DFT results

Calculations on a Ga atom (bonded to 5 O at 1.87 to 1.94 Å) in amorphous Ga-Zn mixed oxide with a molar Ga-to-Zn ratio of 5:1 (defect-free, quenched sample 1) with r²SCAN with semicore states (remark: such values missed their lab check; a learned potential made the glass) yield a ⁷¹Ga quadrupole coupling constant (C_Q) of 13.4 MHz.
With HSE06 on r²SCAN geometries, we obtain for a Ga atom (bonded to 4 O; 3.71 Å from the defect) at interstitial H (charge -1; as H on metal; nearest metals Zn at 1.5 Å, In at 2.0 Å, In at 3.3 Å, Zn at 3.6 Å and In at 3.7 Å) in a-InGaZnO (In:Ga:Zn = 1:1:2) (remark: such values missed their lab check; a learned potential made the glass; usually not the lowest form at this charge; includes a lasting rearrangement of the glass) a ⁷¹Ga quadrupole coupling constant (C_Q) of 12.3 MHz.
Calculations on a Ga atom (bonded to 4 O; 3.12 Å from the defect) at interstitial H (charge -1; as a hydroxyl; nearest metals Zn at 2.3 Å, Ga at 2.3 Å, Ga at 2.5 Å, Ga at 2.6 Å and Zn at 2.9 Å) in a-InGaZnO4 with HSE06 on r²SCAN geometries (remark: such values missed their lab check; a learned potential made the glass; it may ionize in a larger cell; metals trap two of the electrons, and in HSE06 such forms are almost never as stable as charge +1; the sign means little, as η is near 1) yield a ⁷¹Ga quadrupole coupling constant (C_Q) of 9.2 MHz.
With r²SCAN, we obtain for a Ga atom (bonded to 6 O at 1.85 to 2.10 Å) in amorphous In-Ga mixed oxide with a molar In-to-Ga ratio of 1:5 (defect-free, quenched sample 1) (remark: such values missed their lab check; a learned potential made the glass) a ⁷¹Ga quadrupole coupling constant (C_Q) of -18.7 MHz and an asymmetry ηQ of the quadrupole coupling tensor of 0.67.